1. amorphous InGaZnO_x (In/Ga/Zn molar ratio 1/2/1), O atom (bonded to 1 In, 2 Ga and 1 Zn; 3.93 Å from the defect) at an O vacancy holding one H (charge +1; as H on metal; the missing O was bonded to 3 Ga; nearest metals Ga at 1.9 Å, Ga at 2.3 Å, Ga at 2.3 Å, Zn at 2.5 Å and Ga at 3.4 Å): DFT (r2SCAN) (remark: not checked against measurements; a learned potential made the glass; without the cell's charged background, about 0.2 eV higher per unit of positive charge; with the core hole its sign may differ) initial-state O 1s binding-energy shift (relative to its element's mean in the defect-free film) -0.10 eV, initial-state O 1s binding-energy shift (relative to the same atom without the defect) 0.13 eV
2. amorphous InGaZnO_x (In/Ga/Zn molar ratio 2/1/1), O atom (bonded to 2 In and 1 Ga; 2.40 Å from the defect) at interstitial H (charge +1; as a hydroxyl; nearest metals Ga at 2.5 Å, In at 2.7 Å, In at 3.0 Å, In at 3.3 Å and Zn at 3.5 Å): DFT (r2SCAN) (remark: not checked against measurements; a learned potential made the glass; without the cell's charged background, about 0.2 eV higher per unit of positive charge; with the core hole its sign may differ) initial-state O 1s binding-energy shift (relative to its element's mean in the defect-free film) -0.10 eV, initial-state O 1s binding-energy shift (relative to the same atom without the defect) 0.19 eV
3. amorphous phase of InGaZnO<sub>4</sub> (270 K/ps quench), O atom (bonded to 3 In; 2.87 Å from the defect) at an O vacancy (charge 0; the missing O was bonded to 1 In and 2 Zn; nearest metals Zn at 1.7 Å, Zn at 1.7 Å, In at 2.5 Å, Ga at 3.6 Å and Zn at 3.6 Å): DFT (r2SCAN) (remark: not checked against measurements; a learned potential made the glass; with the core hole its sign may differ) initial-state O 1s binding-energy shift (relative to its element's mean in the defect-free film) -0.24 eV, initial-state O 1s binding-energy shift (relative to the same atom without the defect) -0.01 eV
4. amorphous In-Ga-O with In:Ga = 1:2, O atom (bonded to 3 Ga; 2.42 Å from the defect) at an O vacancy (charge +2; the missing O was bonded to 4 Ga; nearest metals Ga at 2.1 Å, Ga at 2.1 Å, Ga at 2.1 Å, Ga at 2.2 Å and Ga at 3.3 Å): DFT (r2SCAN) (remark: not checked against measurements; a learned potential made the glass; without the cell's charged background, about 0.2 eV higher per unit of positive charge; with the core hole its sign may differ) initial-state O 1s binding-energy shift (relative to its element's mean in the defect-free film) -0.21 eV, initial-state O 1s binding-energy shift (relative to the same atom without the defect) 0.43 eV
5. amorphous In-Ga-Zn oxide (In:Ga:Zn = 3:1:2), O atom (bonded to 4 In; 3.11 Å from the defect) at an O vacancy (charge +2; the missing O was bonded to 3 In and 1 Zn; nearest metals In at 2.4 Å, In at 2.5 Å, In at 2.6 Å, Zn at 2.8 Å and In at 3.5 Å): DFT (r2SCAN) (remark: not checked against measurements; a learned potential made the glass; without the cell's charged background, about 0.2 eV higher per unit of positive charge; with the core hole its sign may differ) initial-state O 1s binding-energy shift (relative to its element's mean in the defect-free film) -0.19 eV, initial-state O 1s binding-energy shift (relative to the same atom without the defect) 0.06 eV
6. amorphous In-Ga-Zn oxide (In:Ga:Zn = 5:1:6), O atom (bonded to 2 In and 2 Zn; 3.76 Å from the defect) at an O vacancy holding one H (charge +1; as H on metal; the missing O was bonded to 2 In and 2 Zn; nearest metals Zn at 1.9 Å, In at 2.0 Å, In at 2.2 Å, Zn at 2.4 Å and Zn at 3.0 Å): DFT (r2SCAN) (remark: not checked against measurements; a learned potential made the glass; without the cell's charged background, about 0.2 eV higher per unit of positive charge; with the core hole its sign may differ) initial-state O 1s binding-energy shift (relative to its element's mean in the defect-free film) 0.13 eV, initial-state O 1s binding-energy shift (relative to the same atom without the defect) -0.02 eV
7. amorphous In-Zn oxide (In:Zn = 2:1), O atom (bonded to 3 In; to 4 In without the defect; 3.12 Å from the defect) at an O vacancy holding one H (charge +1; as H on metal; the missing O was bonded to 4 In; nearest metals In at 2.1 Å, In at 2.2 Å, In at 2.6 Å, In at 3.0 Å and In at 3.5 Å): DFT (r2SCAN) (remark: not checked against measurements; a learned potential made the glass; without the cell's charged background, about 0.2 eV higher per unit of positive charge; with the core hole its sign may differ) initial-state O 1s binding-energy shift (relative to its element's mean in the defect-free film) -0.87 eV, initial-state O 1s binding-energy shift (relative to the same atom without the defect) -0.21 eV
8. amorphous In-Ga oxide (In:Ga = 3:1), O atom (of a hydroxyl; neighbours In at 2.17 Å (which has 6 O), Ga at 2.17 Å (6 O), In at 2.34 Å (5 O); H at 0.979 Å; 0.98 Å from the defect) at an O vacancy holding two H (charge +2; as one H on metal and a hydroxyl; the missing O was bonded to 3 In; nearest metals In at 1.8 Å, In at 2.2 Å, In at 2.3 Å, In at 3.7 Å and In at 3.7 Å): DFT (r2SCAN) (remark: not checked against measurements; a learned potential made the glass; without the cell's charged background, about 0.2 eV higher per unit of positive charge; with the core hole its sign may differ) initial-state O 1s binding-energy shift (relative to its element's mean in the defect-free film) 0.91 eV, initial-state O 1s binding-energy shift (relative to the same atom without the defect) 1.59 eV
9. amorphous In-Ga-Zn oxide (In:Ga:Zn = 2:1:3), O vacancy (charge +2): DFT (r2SCAN) (remark: not checked against measurements; a learned potential made the glass; without the cell's charged background, about 0.2 eV higher per unit of positive charge; with the core hole its sign may differ; some sites include a lasting rearrangement of the glass) initial-state O 1s binding-energy shift (averaged over the O within 4 Å of the defect, relative to the same atoms without it, mean over 8 sites) 0.21 eV, initial-state O 1s binding-energy shift (averaged over the O within 4 Å of the defect, relative to the same atoms without it, lowest of 8 sites) 0.11 eV, initial-state O 1s binding-energy shift (averaged over the O within 4 Å of the defect, relative to the same atoms without it, highest of 8 sites) 0.29 eV
10. amorphous InGaZnO_x (In/Ga/Zn molar ratio 1/3/2), O atom (bonded to 2 Ga and 2 Zn; 3.20 Å from the defect) at an O vacancy (charge +2; the missing O was bonded to 1 In, 1 Ga and 1 Zn; nearest metals Zn at 2.4 Å, In at 2.5 Å, Ga at 2.8 Å, Zn at 3.1 Å and Zn at 3.3 Å): DFT (r2SCAN) (remark: not checked against measurements; a learned potential made the glass; without the cell's charged background, about 0.2 eV higher per unit of positive charge; with the core hole its sign may differ) initial-state O 1s binding-energy shift (relative to its element's mean in the defect-free film) 0.34 eV, initial-state O 1s binding-energy shift (relative to the same atom without the defect) -0.26 eV
11. In<sub>2</sub>O<sub>3</sub> in the amorphous phase, O atom (bonded to 4 In; 3.58 Å from the defect) at an O vacancy holding one H (charge +1; as H on metal; the missing O was bonded to 3 In; nearest metals In at 1.9 Å, In at 2.0 Å, In at 2.9 Å, In at 3.6 Å and In at 3.7 Å): DFT (r2SCAN) (remark: not checked against measurements; a learned potential made the glass; without the cell's charged background, about 0.2 eV higher per unit of positive charge; with the core hole its sign may differ) initial-state O 1s binding-energy shift (relative to its element's mean in the defect-free film) -0.07 eV, initial-state O 1s binding-energy shift (relative to the same atom without the defect) -0.01 eV
12. amorphous Ga-Zn-O with Ga:Zn = 1:1, O atom (bonded to 2 Ga and 1 Zn; 3.89 Å from the defect) at interstitial H (charge -1; as H on metal; nearest metals Ga at 1.6 Å, Zn at 2.4 Å, Ga at 3.0 Å, Ga at 3.2 Å and Zn at 3.3 Å): DFT (r2SCAN) (remark: not checked against measurements; a learned potential made the glass; usually not the lowest form at this charge; without the cell's charged background, about 0.2 eV higher per unit of positive charge; with the core hole its sign may differ) initial-state O 1s binding-energy shift (relative to its element's mean in the defect-free film) 0.38 eV, initial-state O 1s binding-energy shift (relative to the same atom without the defect) -0.04 eV
13. amorphous InGaZnO_x (In/Ga/Zn molar ratio 2/2/1), O atom (of a hydroxyl; neighbours In at 2.23 Å (which has 6 O), In at 2.25 Å (6 O); H at 0.986 Å; 0.99 Å from the defect) at interstitial H (charge -1; as a hydroxyl; nearest metals Ga at 2.3 Å, In at 2.6 Å, In at 2.7 Å, Ga at 2.7 Å and In at 2.9 Å): DFT (r2SCAN) (remark: not checked against measurements; a learned potential made the glass; the structure isn't a minimum in HSE06; metals trap two of the electrons, and in HSE06 such forms are almost never as stable as charge +1; without the cell's charged background, about 0.2 eV higher per unit of positive charge; with the core hole its sign may differ) initial-state O 1s binding-energy shift (relative to its element's mean in the defect-free film) -0.38 eV, initial-state O 1s binding-energy shift (relative to the same atom without the defect) 0.05 eV
14. amorphous InGaZnO_x (In/Ga/Zn molar ratio 1/3/6), O atom (bonded to 1 In and 3 Zn; to 1 In and 2 Zn without the defect; 2.84 Å from the defect) at interstitial H (charge -1; as a hydroxyl; nearest metals Zn at 2.5 Å, Zn at 2.6 Å, In at 2.7 Å, Ga at 3.0 Å and Zn at 3.0 Å): DFT (r2SCAN) (remark: not checked against measurements; a learned potential made the glass; it may ionize in a larger cell; metals trap two of the electrons, and in HSE06 such forms are almost never as stable as charge +1; includes a lasting rearrangement of the glass; without the cell's charged background, about 0.2 eV higher per unit of positive charge; with the core hole its sign may differ) initial-state O 1s binding-energy shift (relative to its element's mean in the defect-free film) -0.68 eV, initial-state O 1s binding-energy shift (relative to the same atom without the defect) -0.24 eV
15. amorphous InGaZnO_x (In/Ga/Zn molar ratio 4/2/3), O atom (bonded to 1 In, 1 Ga and 2 Zn; 3.29 Å from the defect) at an O vacancy (charge 0; the missing O was bonded to 3 In and 1 Zn; nearest metals Zn at 1.8 Å, In at 2.1 Å, In at 2.6 Å, In at 2.7 Å and Ga at 3.1 Å): DFT (r2SCAN) (remark: not checked against measurements; a learned potential made the glass; with the core hole its sign may differ) initial-state O 1s binding-energy shift (relative to its element's mean in the defect-free film) 0.08 eV, initial-state O 1s binding-energy shift (relative to the same atom without the defect) 0.01 eV
16. amorphous In-Zn-O with In:Zn = 1:3, O atom (bonded to 1 In and 3 Zn; 3.30 Å from the defect) at interstitial H (charge -1; as a hydroxyl; nearest metals Zn at 2.4 Å, Zn at 2.4 Å, In at 2.5 Å, In at 2.6 Å and Zn at 3.4 Å): DFT (r2SCAN) (remark: not checked against measurements; a learned potential made the glass; it may ionize in a larger cell; metals trap two of the electrons, and in HSE06 such forms are almost never as stable as charge +1; without the cell's charged background, about 0.2 eV higher per unit of positive charge; with the core hole its sign may differ) initial-state O 1s binding-energy shift (relative to its element's mean in the defect-free film) 0.27 eV, initial-state O 1s binding-energy shift (relative to the same atom without the defect) 0.06 eV